DFT results

Formula & Space group & Case & Functional & Remark & ⁸⁹Y Fermi contact coupling a$_{iso}$ [MHz] & A$_{dip}$(⁸⁹Y) (A∥ = A$_{iso}$ + 2A_dip) [MHz] \\
\hline
HfO2 & Pca21 & Y on Hf's site next to interstitial H, charge -1, spin 1/2, about C1 symmetry, nucleus: Y with 7 O at 2.19 to 2.36 Å and 1 H at 2.39 Å, part of the defect, 2.39 Å from the atom with the most spin & r²SCAN on HSE06 geometries & this charge is never the stable one; the electron may be partly the host's own; the isotropic part lacks core polarization & 5.34 & 0.07 \\